Formula	Symmetry	System	Method	Remark	Result
interstitial O near the amorphous Al₂O₃/β-Ga₂O₃(2̄01) interface	-	4.2 Å into the β-Ga2O3 from interface 1, bonded to 2 O at charge +2, bonded to 3 Ga at charge -2	DFT (r2SCAN)	one site in one model; a metastable level in HSE06; the same calculation in HSE06 missed its lab check	ε(0/-1) − E_VBM(β-Ga₂O₃) 2.33 eV
zincblende gallium(III) phosphide	F4̄3m	complex formed by silicon incorporated on the gallium sublattice and silicon incorporated on the gallium sublattice, in its lowest form at each charge	hybrid DFT (HSE06)	not checked against measurements	algebraically smallest eigenvalue of P_ij, the elastic dipole tensor, in the +1 charge state with E_F at the valence-band edge (positive if the crystal expands) -8.2 eV; intermediate principal component of the defect elastic dipole in charge state +1, Fermi energy at the valence-band maximum, positive for a defect that expands the host -7.7 eV; largest eigenvalue of the defect force-dipole tensor at charge +1, with the Fermi level at the valence band edge (positive when the defect expands the lattice) 5.1 eV
H interstitial near the SiO₂/Si(001) interface (model 2)	-	7.0 Å into the Si from interface 2, bonded to 2 Si at charge +1, bonded to 1 Si at charge -1	HISS	one site in one model; a metastable level in HSE06; the same calculation in HSE06 missed its lab check	+1/0 trap level above the silicon valence band edge 1.11 eV
Si(110) with one H atom bonded to every first-layer Si atom	-	reaction Si-H* + SiH3(NiPr2) → Si-SiH3* + HNiPr2 (ligand exchange on a hydrogen-ended surface), 1.25 nm² cell	ωB97M-V//r2SCAN+rVV10	not checked against measurements	transition-state energy relative to the adsorbed state 1.24 eV; apparent barrier referenced to separated reactants 0.69 eV; reverse reaction barrier relative to the adsorbed product state 0.94 eV; overall energy barrier including desorption (largest rise from any state to a later one) 1.25 eV